formula; space group; system; functional; remark; result
hydroxylated (101) face of α-cristobalite SiO2 with 4.9 OH nm⁻² present as single silanols; -; "band of the bend of CH bonded to two C and Hf (mixed with the C-C stretch of CH bonded to two C and Hf; the 3rd highest in wavenumber of 6 such; 4 modes per cell) at the reacting site after the step O-H* + HfCp2Me2 → O-Hf(C5H5)2Me* + CH4, 1.6 nm² cell"; rev-vdW-DF2; "not checked against measurements; the product may have lower forms"; infrared intensity (per cell, field normal to the surface) 6.2 km/mol
hydroxylated (-111) surface of monoclinic HfO2 with 2.3 terminal OH/nm² and 2.3 bridging OH/nm²; -; "band of the symmetric C-H stretch of CH3 bonded to C (mixed with the symmetric C-H stretch of CH2 bonded to two C; one mode per cell) at the reacting site after the step O-H* + Si(nPr)Cl3 → O-Si(nPr)Cl2* + HCl, 1.3 nm² cell"; rev-vdW-DF2; the product may have lower forms; mean length of the stretching bonds 1.102 Å
bare Rh(111); -; band of the up-and-down vibration of H bonded to three Rh (one mode per cell) at the reacting site before the step Cl* + H* → HCl (earlier: HCl dissociates at a bond to H), 1.0 nm² cell; r2SCAN+rVV10; such values missed their lab check in r2SCAN+rVV10; "harmonic wavenumber 1130 cm-1; harmonic wavenumber with D in place of H 799 cm-1"
BP; F-43m; (100) surface, 18.1 Å slab, relaxed in the 1×1 cell, cut between atomic planes 1.13 Å apart, with P outermost on one side and B on the other, on the side cut with P outermost, for the B atom 1.12 Å below the outermost atom; r2SCAN; may depend on the slab's thickness; "outward displacement from the bulk site -0.01 Å; lateral displacement from the bulk site 0.00 Å; Bader charge 0.54 e; shortest B-P distance 1.96 Å"
Si dangling bond back-bonded to three Si atoms near the HfO2/Si(001) interface; -; 0.6 Å into the Si from interface 1, the upper (001) face of Si against HfO2, total charge 0, reaction: Si• + NH3 → Si-NH2 + H; HISS; "one path at one site in one model; the bonds that change differ from those named; the released atom ends up bonded, not free; not checked against measurements"; energy of the transition state relative to the neutral dangling bond alone and NH3 in the gas 1.63 eV
Ru(0001), with a quarter layer of O in hcp hollows (2×2); -; Ni atom (bonded to 4 C, and to 3 Ru of the surface) of intact adsorbed NiCp2, coverage 0.99 per nm²; RPBE ΔSCF on r2SCAN+rVV10 geometries; "its lab check passed, but had no case like this; partly dissociated, with a bond stretched by over 18%; its calibration, in a metal, may not carry over; less sure for a transition metal in a compound"; core-level Ni 2p3/2 binding energy (from the Fermi level, calibrated to one measured line) 851.79 eV
Pt-doped Σ19 (116)[1-10] symmetric tilt grain boundary in bcc Mo; -; substituting on the most compressed Mo site, one solute atom per 0.61 nm²; r2SCAN; this method missed its lab check; segregation energy from a substitutional site in bulk Mo (negative if bound) -1.37 eV
4H-SiC; -; B substituting for Si next to F substituting for C (B_Si–F_C), 4H polytype, charge +1, spin 1/2, on the hexagonal site of Si and the quasi-cubic site of C, about C1 symmetry, nucleus: Si with 4 C at 1.88 to 1.89 Å, 2.9 Å from the atom with the most spin; DD-PBE0 on HSE06 geometries; this charge is never the stable one; net spin on the atom (in its Voronoi cell) 0.029 electrons
MgO (magnesium oxide); Fm-3m, no. 225; Li substituting for Mg next to Na substituting for Mg (Li_Mg–Na_Mg), charge 0, spin 1, about C2v symmetry, nucleus: O with 4 Mg at 2.03 to 2.15 Å and 1 Na at 2.27 Å, with the most spin, mean of 2 alike; DD-PBE0 on HSE06 geometries; HSE06, which gave the structure, may spread the hole too far; "isotropic ¹⁷O hyperfine coupling a -19.6 MHz; axial ¹⁷O hyperfine coupling b (A∥ = a + 2b) -59.3 MHz; quadrupole coupling eQVzz/h of ¹⁷O -15.7 MHz; net spin on the atom (in its Voronoi cell) 0.788 electrons"
initially bare Ge(100), with buckled dimers (p(2×2)), then modified (added Cl: 4.7 per nm²); -; recoil ejection of Cl from the surface, kick along the outward normal to the Cl atom, which has 1 Cl-Ge bond to the surface and is outermost, 1.28 nm² cell at 0 K; r2SCAN molecular dynamics; not checked against measurements; "outward kinetic energy left to the Cl once it has escaped (estimated after a recoil of 4.054 eV) 0.11 eV; outward kinetic energy left to the Cl once it has escaped (estimated after a recoil of 5.256 eV) 1.46 eV"
a free-standing (110) film of 6 cation layers cut from tetragonal (P42/nmc) ZrO2; -; indexed on a 3.6 × 3.6 × 5.2 Å cell, with 2 × (O replaced by NH) on each face per 26 Å² cell; PBEsol on r2SCAN+rVV10 geometries; "not checked against measurements; the bare film is only metastable; it may have no barrier to the lower form; only metastable"; energy change from the bare film (per O replaced by NH, taking up NH3 and giving off H2O, negative if favorable) 0.800 eV
Co at the Σ9 (221)[1-10] symmetric tilt boundary in face-centred cubic Ir; -; substituting for Ir, 2.25 solute atoms per nm²; PBEsol; -; magnetic moment of the Co solute 1.60 μB
β-Si3N4(0001) (NH2: 6.0/nm², NH: 6.0/nm²); -; reaction N-H* + As(NMe2)3 → N-As(NMe2)2* + HNMe2 (first ligand exchange), 1.50 nm² cell; rev-vdW-DF2//r2SCAN+rVV10; "not checked against measurements; includes a rearrangement after desorption"; desorption energy of the gaseous product -0.93 eV
wurtzite AlN co-doped with Li (4.17% of cation sites) and P (4.17% of cation sites); -; stress-free, one quasi-random Al44Li2P2N48 cell, uniform polarization reversal through the layered hexagonal structure; PBEsol; not checked against measurements; "switching barrier 190.5 meV per formula unit; energy of the reversed state relative to the start, with the dopants left in place 3.5 meV per formula unit; spontaneous polarization (half the charge switched along c) 134.7 μC/cm²"
a-InGaZnO4 surface at a coverage of 6.9 OH/nm²; -; "band of the C-C stretch of CH3 bonded to C (mixed with the rock of CH3 bonded to C; the 2nd highest in wavenumber of 4 such; one mode per cell) at the reacting site before the step O-SiH2(NHtBu)* + H2O → O-SiH2(OH)* + tBuNH2 (earlier: SiH2(NHtBu)2 binds at O-H and loses NHtBu as tBuNH2), 1.2 nm² cell"; PBEsol; "not checked against measurements; one small patch, and a learned potential made the glass; rough, from few k-points"; infrared intensity (per cell, summed over both in-plane directions) 57 km/mol
HfZrO4 (hafnium zirconium oxide); Pc, no. 7; C substituting for O next to Si substituting for Hf (C_O–Si_Hf), polar orthorhombic phase, Hf and Zr in alternate (001) planes, charge -1, spin 1/2, on the O site with 2 Hf and 2 Zr at a mean 2.19 Å, about C1 symmetry, nucleus: Zr with 6 O at 2.04 to 2.28 Å and 1 C at 2.33 Å, 2.33 Å from the atom with the most spin; DD-PBE0 on HSE06 geometries; "this charge is never the stable one; the isotropic part lacks core polarization"; axial ⁹¹Zr hyperfine coupling b (A∥ = a + 2b) -6.84 MHz
hydroxylated Al2O3(0001) of the α phase, with 15.3 bridging OH groups per nm²; -; "reaction O-H* + O-AlH2(NEtMe2)* → (O)2AlH(NEtMe2)* + H2 (later ligand exchange; following O-H* + AlH3(NEtMe2) → O-AlH2(NEtMe2)* + H2; the grafted Al is bonded to one O and one OH of the surface), 1.37 nm² cell"; r2SCAN+rVV10; charges from the smooth valence density; "Bader charge of the reacting O atom at the transition state -1.53 e; Bader charge of the reacting Al atom at the transition state 2.41 e"